{"formula": "MgO(100) (clean surface)", "case": "surface Mg atom (bonded to 5 O; 2.2 Å below the adsorbate-free surface's top heavy atom) beside intact adsorbed Mo(CO)6, 0.71 nm⁻² coverage", "xc": "PBEsol ΔSCF on r2SCAN+rVV10 geometries", "remark": "its lab check passed, but had no case like this; its calibration, in a metal, may not carry over; a bond of the surface opens", "BE(Mg 2p3/2) relative to E_vac of the surface prior to adsorption (single-line experimental calibration) [eV]": 53.44}